Calculated properties

At the WC level, V2TiSi2 (P4/mbm, tetragonal) shows a density of states within about 0.2 eV of the Fermi energy of 0.380 states/eV per atom.
At the DFT-PBEsol level, ordered PdNiGe0.5Si0.5 (P4mm, tetragonal) shows an E_f of -0.6 eV per atom.
According to PET-OMat-S (machine-learned potential), ordered Cs0.5Na0.5ZnP (P-3m1, trigonal) has a softest optical mode frequency at q = 0 (negative if unstable) of 49.56 cm^-1.
According to DFT-r2SCAN, Sr3CaTe4 (Cmmm) has a volume of 36 A^3/atom.
At the PBEsol+SOC level, Pt5W (R32, rhombohedral) shows a density of states within about 0.2 eV of the Fermi energy of 0.875 states/eV per atom.
According to DFT-r2SCAN, wurtzite beryllium selenide (under biaxial strain of +1.5% in the (11-20) plane) has a volume of 18 A^3/atom.
At the PBEsol+D3(BJ) level, ordered GeS0.5Se1.5 (Cm, monoclinic) (under biaxial strain of -1.2% in the (001) plane) shows a volume of 24 A^3/atom.
At the MACE-MPA-0 (machine-learned potential) level, Zn3CdMg2O6 (P3m1, trigonal) shows a volume of 11 A^3/atom.